formula	space group	method	lowest optical phonon at the zone centre (negative if imaginary) [cm⁻¹]
tetragonal ordered ZnS0.2Se0.8	No. 119	PET-MAD-S 1.6 (machine-learned potential)	55.52
orthorhombic ZrTiN	No. 65	PET-OMAD-S (machine-learned potential)	136.3
orthorhombic YSc2N3	No. 71	GGA-PBE	112.7
orthorhombic FeCoB	No. 46	PET-OMat-S (machine-learned potential)	157.5
monoclinic ordered Sb2S0.5SeTe1.5	No. 8	PET-MAD-S 1.6+D3(BJ) (machine-learned potential)	40.34
tetragonal HfZr2N3	No. 139	GGA-PBE	141.0
CoCu	C2/m	PET-OMat-S (machine-learned potential)	92.48
trigonal Si3Ge2Sn	No. 156	GGA-PBEsol	53.87